First-principles data

compound, space group, system, theory, remark, result
GaAs, "F4̄3m, cubic", "Cr_Ga substitutional defect at a 90° Shockley partial with Ga core, Burgers vector 1/6⟨112⟩, line along ⟨110⟩, glide plane (111), core structure: glide set, with the double-period reconstruction, one defect per 16.0 Å of line", HSE06 on r2SCAN geometries, "the same calculation in r2SCAN missed its lab check in Si; includes the potential of a charged line, which depends on the cell", "binding energy to the dislocation (positive if they attract, Fermi level at mid-gap, charge +1 at the core and -1 in the bulk) 0.71 eV; binding energy to the dislocation (positive if they attract, charge +1) 1.36 eV; binding energy to the dislocation (positive if they attract, charge -1) 0.50 eV"
Si, "Fd3̄m, cubic", "W_i at the 30° Shockley partial, Burgers vector 1/6⟨112⟩, line along ⟨110⟩, glide plane (111), core structure: glide set, with its core atoms paired along the line, one defect per 15.4 Å of line", dielectric-dependent r2SCAN hybrid on r2SCAN geometries, the same calculation in r2SCAN missed its lab check, "binding energy to the dislocation (positive if they attract, charge 0) 0.12 eV"